Computed values

When MgBe2Zn2Po5 (space group C2) is calculated with r²SCANh, the calculated band gap is 1.61 eV.

We ran RPBE on La4Bi3Te (space group I4/mmm) and found that its E_ad of N using RPBE is 0.07 eV.

We ran r²SCAN on HgZn3Si4As8 (space group P2221) and found that its density is 5.21 g/cm^3, its energy relative to the most stable decomposition products is 18 meV atom⁻¹ and its E_coh is 3.12 eV per atom.

When CsRbPbS3 (space group P-1) is calculated with r²SCAN, the ΔE_f is -0.92 eV per atom.

We ran r²SCAN+rVV10 on AlSbO4 (space group I41md) and found that its DOS effective mass of electrons m_de is 0.33 mₑ, its hole density-of-states effective mass is 1.43 mₑ, its smallest splitting between the lowest and next conduction bands near the conduction band minimum is 2.32 eV, its m*_e along the lightest axis is 0.30 mₑ, its electron effective mass in the heaviest direction is 0.36 mₑ and its splitting between the spin-up and spin-down conduction band minima is 0.00 eV.

When Mg2SnSe3 (space group C2/c) is calculated with r²SCAN, the shear modulus μ is 35 GPa and the elastic modulus is 87 GPa.

We ran r²SCAN on CoIr3 (space group Pm-3m) (face: (3 1 1)) and found that its weighted surface energy of the Wulff shape is 2.48 J m⁻², its Wulff shape flatness is 1, its elongation of the equilibrium morphology is 1, its equilibrium morphology sphericity is 0.93 and its formation energy of a 5 nm nanoparticle is 0.314 eV per atom.

We ran r²SCAN on FeB-type TiB (001) and found that its surface energy σ is 3.05 J m⁻².